Simulation summary

baddeleyite (zirconia), La substitutional on Zr, charge +1, spin 1, about C1 symmetry, nucleus: Zr with 7 O at 2.05 to 2.21 Å, 2.05 Å from the atom with the most spin / r2SCAN on HSE06 geometries (remark: a lower, rearranged state exists) / quadrupole interaction constant eQV_zz/h for zirconium-91: 13.5 MHz / net unpaired spin inside the atomic Voronoi polyhedron: -0.023 electrons